formula; case; functional; remark; result
hydrogen-free a-SiOC containing 9 at.% carbon (Si42C10O64 cell); reaction Si-O + CH3OH → Si-OCH3 + H-O of one molecule with one Si-O bond, transition state for one 1.67 Å Si–O bond chosen for a low TS energy, attacked Si bonded to 4 O, leaving O bonded to 2 Si with a bond angle of 158°; r2SCAN+rVV10; the glass is a bond-switching model; "Bader charge on Si at the site of attack 3.25 e; AIM charge on the departing oxygen atom -1.56 e; partial charge (Bader) on the molecule's O -1.33 e; QTAIM charge of the transferred H atom 0.68 e"
low-density amorphous SiO2; reaction Si-O + HCl → Si-Cl + H-O of one molecule with one Si-O bond, once the molecule has reacted with one 1.62 Å bond between the attacked Si (bonded to 4 O) and the leaving O (bonded to 2 Si, bond angle 129°), selected for its low transition state; r2SCAN+rVV10; "the glass is a bond-switching model; the attacked bond doesn't fully break"; "Bader charge on Si at the site of attack 3.22 e; AIM charge on the departing oxygen atom -1.52 e; partial charge (Bader) on the molecule's Cl -0.74 e; QTAIM charge of the transferred H atom 0.67 e"